Calculated properties

alpha-aluminum oxide (space group R3̄c, rhombohedral), Cr_Al center, charge -2, spin 5/2, about C3 symmetry, nucleus: Cr with 3 O at 2.01 Å, part of the defect and with the most spin / PBEsol on HSE06 geometries (remark: transition-metal guests' couplings missed their lab check; the orbital term is left out, and may be large) / isotropic ⁵³Cr hyperfine coupling constant 10.8 MHz / chromium-53 anisotropic hyperfine coupling T (A∥ = a_iso + 2T) 0.91 MHz
α-germanium, Cr_Ge center, at the measured lattice, charge -1, spin 3/2, about C3v symmetry, nucleus: Cr with 4 Ge at 2.45 to 2.46 Å, part of the defect and with the most spin / HSE06 (remark: transition-metal guests' couplings missed their lab check; may be spin-contaminated; sensitive to the k-mesh; the orbital term is left out, and may be large) / isotropic ⁵³Cr hyperfine coupling constant 10.8 MHz / chromium-53 anisotropic hyperfine coupling T (A∥ = a_iso + 2T) -3.70 MHz
rutile (titanium dioxide), Cr_Ti center, charge -1, spin 3/2, about D2h symmetry, nucleus: Cr with 6 O at 1.98 to 2.00 Å, part of the defect and with the most spin / PBEsol on HSE06 geometries (remark: transition-metal guests' couplings missed their lab check; the orbital term is left out, and may be large) / isotropic ⁵³Cr hyperfine coupling constant 25.9 MHz / chromium-53 anisotropic hyperfine coupling T (A∥ = a_iso + 2T) 0.91 MHz